First-principles data

We ran r2SCAN+rVV10 on the band of the antisymmetric deformation of CH3 bonded to C (4 modes per cell) at the reacting site after the step O-HfCl3* + iPrOH → O-HfCl2(OiPr)* + HCl (earlier: HfCl4 binds at O-H and loses Cl as HCl) on α-cristobalite SiO2(101) with 4.9 single silanols per nm² (1.6 nm² cell) (remark: not checked against measurements; the product may have lower forms) and found that its integrated IR absorption intensity per cell, polarised along the surface normal is 7.5 km/mol.